Calculated properties

When Br_Se in free-standing monolayer InSe is calculated with HSE06 (remark: such values missed their lab check), the (+1/-1) CTL above the VBM is 1.93 eV, the (+1/-1) CTL below the CBM is 0.34 eV and the (+1/-1) charge transition level relative to the vacuum level is -4.51 eV.

When the wet-etch step in which HF in water breaks the Hf-O bond of the HfO2 cluster model Hf(OH)3-OHf(OH)3 (1 further explicit water, etchant at 1 mol/L, a path on which the metal first binds the new group) is calculated with ωB97M-V/SMD//B3LYP-D4 (remark: this method missed its lab check; includes the metal's uptake of water; the metal may hold too few waters; forms with a further bridge, which can be much lower, were left out), the relative Gibbs energy of the pre-reactive complex (25 °C, separated reactants as zero) is -21.3 kJ/mol, the G(TS1) − G(separated reactants) for Hf–F bond formation with H transfer at 25 °C is -11.0 kJ/mol, the ΔG of the first intermediate (bond unbroken, new non-aqua ligand on the metal) vs. separated reactants at 25 °C is -89.3 kJ/mol, the Gibbs energy ΔG of transition state 2 (transfer of hydrogen) relative to the infinitely separated reactants at 25 °C is -40.4 kJ/mol, the relative free energy of the bond-intact second intermediate bearing a new non-aqua ligand on the metal (25 °C, sum of isolated reactants set to zero) is -87.7 kJ/mol and the Gibbs free energy of TS3 (Hf-O bond cleavage) relative to the separated reactants at 25 °C is -21.1 kJ/mol.

When Ga on Si's site next to Ti on Si's site in 4H-SiC [P63mc] (4H polytype, charge -1, on the Si site with 4 C at 1.89 to 1.90 Å and the Si site with 4 C at 1.88 to 1.89 Å, atom: C with 2 Si at 1.83 Å, 1 Ti at 1.97 Å and 1 Ga at 2.01 Å, 2.0 Å from the defect) is calculated with r2SCAN ΔSCF (remark: such values missed their lab check), the C 1s core-level shift relative to the same site in the perfect crystal is -1.26 eV, the C 1s core-level shift with respect to the site-averaged pristine bulk value is -1.23 eV, the initial-state term of ΔEB(C 1s) (defective minus perfect crystal, same site) is -1.01 eV and the screening contribution to the C 1s binding-energy shift with respect to the corresponding site in the pristine crystal is -0.25 eV.

When the band of the rock of NH2 bonded to Hf (one mode per cell) at the reacting site after the step N-Hf(NH2)(NEtMe)2* + NH3 → N-Hf(NH2)2(NEtMe)* + HNEtMe (earlier: Hf(NEtMe)4 binds at N-H and loses NEtMe as HNEtMe, then NH3 replaces the grafted group's NEtMe with NH2, releasing HNEtMe) on β-phase Si3N4 (0001) surface with areal densities of 6.0 NH2/nm² and 6.0 NH/nm² (1.5 nm² cell) is calculated with r2SCAN+rVV10 (remark: not checked against measurements; the product may have lower forms; less sure, as it couples to atoms that were held), the surface-normal component of the infrared intensity per cell is 4.2 km/mol.

We ran r²SCAN on the recoil ejection of H from the surface of initially clean asymmetric-dimer Si(100)-p(2×2) with H added to a coverage of 1.7 × 10¹⁴ atoms/cm² (kick along the outward normal to the H atom, which has 1 H-Si bond to the surface and is outermost, 1.18 nm² cell at 0 K) and found that its bond length d_H–Si to the substrate before the impulse is 1.49 Å and its net atomic charge from Bader analysis of the H atom about to be kicked is -0.61 e.

When CuBe [Pm-3m] (in tension along [110], other stresses relaxed) is calculated with r²SCAN (remark: past the first instability in r2SCAN), the smallest copper–beryllium separation at maximum stress between atoms that were neighbours at zero strain is 2.29 Å, the maximum Cu–Be bond length at peak stress (bonds as defined in the unstrained crystal) is 2.62 Å, the smallest copper–copper separation at maximum stress between atoms that were neighbours at zero strain is 2.47 Å, the largest separation of initially neighboring copper atoms at the highest stress reached is 3.02 Å, the smallest beryllium–beryllium separation at maximum stress between atoms that were neighbours at zero strain is 2.47 Å and the largest separation of initially neighboring beryllium atoms at the highest stress reached is 3.02 Å.

We ran HSE06 on the Sn-Al pair (Sn_Hf–Al_Hf) in monoclinic HfO2 (charge 0, spin 1/2, about C1 symmetry, nucleus: O with 3 Hf at 2.03 to 2.16 Å, 2.92 Å from the atom with the most spin) (remark: a lower, rearranged state exists) and found that its ¹⁷O principal hyperfine coupling constant (smallest in magnitude) is -0.10 MHz, its ¹⁷O HFC principal value Aii (second largest in magnitude) is 0.16 MHz, its ¹⁷O principal hyperfine coupling constant (largest in magnitude) is -13.7 MHz and its core correction A1c to the ¹⁷O Fermi-contact hyperfine coupling is 3.71 MHz.

When substitutional hafnium on the silicon site in the vicinity of the polar-face 4H-SiC/SiO2 interface (2.5 Å into the amorphous SiO2 from interface 2, the C face, (000-1), of 4H-SiC against SiO2, at a site bonded to 1 C + 3 O) is calculated with HSE06 (remark: one site in one model; a metastable level; includes a wider rearrangement of the stack; its rebonding leaves an atom further out short of a bond; this method missed its lab check), the E(+1/0) − EV in terms of the 4H-SiC valence band edge is 1.68 eV, the +1/0 ionization level below the CBM of 4H-SiC is 1.45 eV, the +1/0 trap level above the valence band edge of amorphous SiO2 is 3.94 eV, the separation between the amorphous SiO2 conduction-band edge and the +1/0 trap level, EC − Et is 3.53 eV, the E(0/-1) − EV in terms of the 4H-SiC valence band edge is 1.32 eV and the 0/-1 ionization level below the CBM of 4H-SiC is 1.81 eV.

We ran harmonic transition-state theory on r2SCAN+rVV10//rev-vdW-DF2 on the formation of adsorbed Cp and H from adsorbed cyclopentadiene on the Ni2Al3(10-11) slab terminated by aluminum (remark: the same calculation in rev-vdW-DF2 missed its lab check on barriers) and found that its base-10 logarithm of the forward reaction rate constant in s⁻¹ at 200 °C is 6.1, its base-10 logarithm of the forward reaction rate constant in s⁻¹ at 300 °C is 7.4, its base-10 logarithm of the forward reaction rate constant in s⁻¹ at 400 °C is 8.3, its log10(k_rev/s⁻¹) at 300 °C, per site at unit coverages is 5.1 and its log10 γ at 300 °C, γ = reaction probability per gas-surface collision is 0.0.

When an adlayer of ZrCp on Al-terminated D023-ZrAl3(110) (2.45 nm² cell) is calculated with r2SCAN+rVV10//rev-vdW-DF2 (remark: not checked against measurements; at best metastable in rev-vdW-DF2; a forced packing, past saturation), the mean energy of formation per adsorbate from Zr(s), CH4(g) and H2(g) at 4.5 per nm² is 4.86 eV.

When a surface Ga atom (bonded to 3 N, and to S of the adsorbate; 0.1 Å below the adsorbate-free surface's top heavy atom) beside intact adsorbed EtSH on GaN(10-10) (clean surface) (coverage 1.01 per nm²) is calculated with r2SCAN+rVV10 (remark: at best metastable, as a reacted form is lower), the Ga-N bond length (min) is 1.85 Å, the maximum bond distance r_max(Ga–N) is 1.94 Å and the distance from surface Ga to the bonded S atom of the adsorbate is 2.46 Å.

When Si_i migration in CaF2 [Fm-3m] (path: the lowest for long-range travel, charge 0) is calculated with r²SCAN (remark: a rival form or path lies close; not checked against measurements), the activation volume for migration (positive when the barrier increases with pressure) is 0.4 Å^3, the strain derivative of the migration barrier for biaxial strain in the (001) plane (tensile positive), minimum over orientations is -72 meV/%, the rate of change of the diffusion barrier with equibiaxial tensile strain in the (001) plane, highest value over orientations is 51 meV/%, the lower limit over orientations of the slope of hopping barrier versus tensile strain, uniaxial loading along [110] is -92 meV/% and the maximum strain derivative of the migration barrier over orientations, uniaxial stress along [110] (tensile strain positive) is 54 meV/%.

We ran HSE06 on r2SCAN geometries on an O atom (bonded to 2 Ga and 1 Zn at 1.82 to 2.08 Å) in amorphous oxide of Ga and Zn in the atomic ratio 2:1 (defect-free, quenched sample 3) (remark: such values missed their lab check; a learned potential made the glass) and found that its electric quadrupole coupling constant C_Q of the O-17 nucleus is 4.71 MHz.

We ran TASK on a near-interface O_i at the GaN(0001)/Al2SiO5 interface (0.0 Å into the amorphous Al2SiO5 from interface 2, the N face, (000-1), of GaN against Al2SiO5, bonded to 1 Al + 3 Ga at charge +2, bonded to 1 Ga + 2 Si at charge -2) (remark: one site in one model; the same calculation in HSE06 missed its lab check) and found that its U_eff (q = -1) is -0.20 eV.

When an added Be atom in a-W39Si23N38 (relaxed from the largest voids, mean over sites) is calculated with r²SCAN (remark: a learned potential made the glass), the μ(Be) at the saddle point, lowest-barrier hop is 0 μB and the d_min(Be–X), X = any atom, at the lowest-energy-barrier saddle point is 1.63 Å.

We ran LAK on r2SCAN geometries on a Ga atom (bonded to 5 O; 3.39 Å from the defect) at an O vacancy holding one H (charge +1; as H on metal; the missing O was bonded to 1 In and 2 Ga; nearest metals Ga at 1.6 Å, In at 2.2 Å, Ga at 2.8 Å, In at 3.4 Å and Ga at 3.6 Å) in amorphous In-Ga oxide (In:Ga = 1:1) (remark: such values missed their lab check; a learned potential made the glass; includes a lasting rearrangement of the glass) and found that its nuclear quadrupole coupling constant C_Q of ⁷¹Ga is 19.0 MHz.

When the reaction NH2* → NH* + H* on Ru/Si-terminated CsCl-type RuSi(110) precovered with 14.4 Si per nm² (0.97 nm² cell) is calculated with harmonic transition-state theory on r2SCAN+rVV10//rev-vdW-DF2 (remark: the same calculation in rev-vdW-DF2 missed its lab check on clean surfaces' barriers; the surface itself rearranges), the base-10 logarithm of the forward reaction rate constant in s⁻¹ at 200 °C is 7.9, the base-10 logarithm of the forward reaction rate constant in s⁻¹ at 300 °C is 8.5, the base-10 logarithm of the forward reaction rate constant in s⁻¹ at 400 °C is 8.9 and the log10(k_rev/s⁻¹) at 300 °C, per site at unit coverages is 5.6.

When the reaction W(CH3)* → W* + CH3* on Si-terminated tetragonal WSi2(112) precovered with 4.8 CH per nm² (1.24 nm² cell) is calculated with r2SCAN+rVV10//rev-vdW-DF2 (remark: the same calculation in rev-vdW-DF2 missed its lab check on clean surfaces' barriers; the layer rearranges into a higher form than its reference, and a lower one may exist; the surface itself rearranges; only an estimate, as no saddle converged), the reverse Ea relative to isolated adsorbed products is 1.83 eV.

When the Pt-C pair (Pt on Ni's site and C off-centre on a vacant Ni site) in NiSi [Pnma] (MnP type structure, 96-site supercell, 3.37 Å apart, on lattice sites 2.69 Å apart, sharing 1 host neighbour, C beside 4 Si and 1 Ni) is calculated with r²SCAN, the V_rel(pair) − ΣV_rel(isolated defects) is 0.5 Å^3, the maximum host-atom displacement is 0.57 Å, the partial charge on platinum from Bader analysis is -1.77 e, the minimum Pt-Si distance is 2.38 Å, the displacement of Pt from the ideal lattice site is 0.13 Å and the partial charge on carbon from Bader analysis is -2.55 e.

We ran r2SCAN+rVV10//rev-vdW-DF2 on the conversion of adsorbed NH3 and adsorbed bromine into adsorbed NH2 and adsorbed HBr on W(110) (remark: not checked against measurements) and found that its reaction energy with each species adsorbed separately is 1.79 eV.

When the gas-phase dissociation MgCl(NEtMe) → MgCl + NEtMe is calculated with CCSD(T)//ωB97X-D3(BJ) (remark: not checked against measurements), the bond strength (BDE, 0 K) is 3.03 eV.

We ran rev-vdW-DF2 on the reaction CH3CH2I* → CH3CHI* + H* on Ru(0001) precovered with 5.9 Cl per nm² (1.02 nm² cell) (remark: this method missed its lab check on clean surfaces' barriers; the barrier may be too high, as the path starts above the reactants' lowest state) and found that its forward barrier Ea,fwd, referenced to the adsorbed reactant is 0.95 eV and its reverse Ea relative to isolated adsorbed products is 0.65 eV.

When the Si-Mg pair (Si_Al–Mg_Al) in sapphire (Al2O3) (charge +1, spin 1/2, about C1 symmetry, nucleus: Al with 6 O at 1.83 to 1.98 Å, 1.87 Å from the atom with the most spin) is calculated with DD-PBE0 on HSE06 geometries (remark: the isotropic part lacks core polarization), the a_iso(²⁷Al) is -24.7 MHz and the b(²⁷Al) = (A∥ − A_iso)/2 is 1.06 MHz.

When a substitutional Re impurity at the Al site in ordered Sc0.125Al0.875N [Cm] (an ordered alloy, on the 2a site with 4 N neighbours at a mean 1.91 Å) is calculated with HSE06 (remark: spin-orbit coupling matters here, and is left out; less sure for a partly filled d or f shell; the host's gap may be too narrow), the (+3/+2) CTL above the VBM is 0.94 eV, the (+3/+2) CTL below the CBM is 4.40 eV, the (+2/+1) CTL above the VBM is 2.29 eV, the (+2/+1) CTL below the CBM is 3.05 eV, the (+1/0) CTL above the VBM is 3.36 eV and the (+1/0) CTL below the CBM is 1.98 eV.